DFT results

Task: estimate the r2SCAN result for NiPd2GaTe2 [P63/mmc].
Answer: intrinsic resistivity at 300 K 32 micro-ohm cm

Task: estimate the r2SCAN result for CaN2Ta [#166].
Answer: intrinsic resistivity at 300 K 63 micro-ohm cm

Q: What does r2SCAN give for Cu5Zn4Al [R-3m]?
A: The intrinsic resistivity at 300 K is 4 micro-ohm cm.

Task: estimate the r2SCAN result for Ca12N [#164].
Answer: intrinsic resistivity at 300 K 23 micro-ohm cm

Task: estimate the PBEsol result for LiN4Ti3 [#221].
Answer: intrinsic resistivity at 300 K 20 micro-ohm cm

Q: What does r2SCAN give for Ti4Ag9C3 [P-3m1]?
A: The intrinsic resistivity at 300 K is 9 micro-ohm cm.

Task: estimate the r2SCAN result for ScPtAl [Cmcm].
Answer: intrinsic resistivity at 300 K 28 micro-ohm cm

Task: estimate the r2SCAN result for Sc4B4CO [R3m].
Answer: intrinsic resistivity at 300 K 27 micro-ohm cm

Q: What does PBEsol give for BBeNZr2 [#160]?
A: The intrinsic resistivity at 300 K is 12 micro-ohm cm.

Task: estimate the PBEsol result for B4CoMg [#65].
Answer: intrinsic resistivity at 300 K 19 micro-ohm cm

Q: What does r2SCAN give for Al6GeSc3Zn2 [#47]?
A: The intrinsic resistivity at 300 K is 11 micro-ohm cm.

Q: What does r2SCAN give for B6NbTi2 [#191]?
A: The intrinsic resistivity at 300 K is 7 micro-ohm cm.

Task: estimate the r2SCAN result for DyGaZn [#187].
Answer: intrinsic resistivity at 300 K 22 micro-ohm cm

Task: estimate the r2SCAN result for B4CN2 [Imma].
Answer: intrinsic resistivity at 300 K 6 micro-ohm cm

Task: estimate the r2SCAN result for HfZn [#221].
Answer: intrinsic resistivity at 300 K 20 micro-ohm cm

Q: What does r2SCAN give for CuDySi [#194]?
A: The intrinsic resistivity at 300 K is 45 micro-ohm cm.